DFT results

Q: What does one-shot HSE06 on r2SCAN+rVV10 orbitals and geometries give for a free-standing (-111) film of 5 cation layers cut from monoclinic (P21/c) ZrO2 (with 1 × (O replaced by 2 F) on each face per 44 Å² cell) (remark: this method missed its lab check; the k-mesh can miss a band edge)?
A: The depth of the bulk valence band maximum below the average of the two surface vacuum levels is 8.07 eV.